With r2SCAN, we obtain for a neutral La vacancy in La2Ni2Sn [P4/mbm] (30-atom cell) a density of states within about 0.4 eV of the Fermi level of 0.690 states/eV per atom.

With r2SCAN, we obtain for Zr4CuAs [P4/mcc] a density of states within about 0.4 eV of the Fermi level of 0.837 states/eV per atom.

Calculations on a neutral C vacancy in Sc4GaC2Sb [P-6m2] (32-atom cell) with r2SCAN yield a density of states within about 0.4 eV of the Fermi level of 0.413 states/eV per atom.

Calculations on BaMg4Ge3 [P4/mmm] with r2SCAN yield a density of states within about 0.4 eV of the Fermi level of 0.134 states/eV per atom.

With r²SCAN+rVV10, we obtain for AgCu3Al12 [Fmmm] a density of states within about 0.4 eV of the Fermi level of 0.273 states/eV per atom.

With r2SCAN, we obtain for a F-on-O substitution in CaCuO2 [P4/mmm] (1-in-16 replacement) a density of states within about 0.4 eV of the Fermi level of 0.160 states/eV per atom.

With r²SCAN+SOC, we obtain for a neutral Zr vacancy in Hf3ZrTiN5 [R3m] (40-atom cell) a density of states within about 0.4 eV of the Fermi level of 0.287 states/eV per atom.

Calculations on Ba3CaRh2O9 [P-3m1] with HSE06 yield a density of states within about 0.4 eV of the Fermi level of 0.174 states/eV per atom, a spin polarisation near the Fermi level of -100 % and a largest spin moment on one atom of 1.024 μB.

With LAK, we obtain for a Cd-on-In substitution in RhPdIn2 [P4/mmm] (1-in-16 replacement) a density of states within about 0.4 eV of the Fermi level of 0.376 states/eV per atom.

With SG4, we obtain for a neutral Sn interstitial in AuCuSn2 [P1] (24-atom cell) a density of states within about 0.4 eV of the Fermi level of 0.372 states/eV per atom.

Calculations on a neutral Pt-on-Al antisite defect in PtAlO4 [I41md] (periodic cell with 24 atoms) with LDA (remark: doubtful: the average over energy may be far from the value at the Fermi level itself, and can even change the other way) yield a density of states within about 0.4 eV of the Fermi level of 0.411 states/eV per atom.

With HSE06, we obtain for a neutral Hf-on-Cu antisite defect in MgHfCuZn [F-43m] (periodic cell with 32 atoms) a density of states within about 0.4 eV of the Fermi level of 0.351 states/eV per atom.

Calculations on a K-on-Sr substitution (site 2 of 2) in Sr3ScTa2O9 [P-3m1] (1-in-6 replacement) with r²SCAN+SOC yield a density of states within about 0.4 eV of the Fermi level of 0.148 states/eV per atom.

Calculations on a neutral missing Pd atom (next to 1 Au, 8 Pd and 3 Pt) in PtPd6Au2 [C2/m] (periodic cell with 36 atoms) with r2SCAN yield a density of states within about 0.4 eV of the Fermi level of 1.328 states/eV per atom.

With PBEsol, we obtain for a neutral Sc-on-Pt antisite defect (11-fold site) in ScPt5P [P4/mmm] (periodic cell with 28 atoms) a density of states within about 0.4 eV of the Fermi level of 0.310 states/eV per atom.

Calculations on a Pb-on-Al substitution in Nb3Mo3PtAl [R3] (1-in-4 replacement) with PBEsol yield a density of states within about 0.4 eV of the Fermi level of 1.028 states/eV per atom.